Simulation summary

HSE12 gives monoclinic NiPtO4 (P2/m, #10) (remark: doubtful: it includes the strain energy of another functional's geometry) an energy of mixing ΔE_mix (reference states: NiO2 and PtO2, both in space group P-3m1) of 36.20 meV per atom.

hybrid DFT (HSE06) predicts that trigonal Ni3PtO8 (P-3m1, #164) (remark: doubtful: it includes the strain energy of another functional's geometry) has an energy of mixing ΔE_mix (reference states: NiO2 and PtO2, both in space group P-3m1) of 26.55 meV per atom.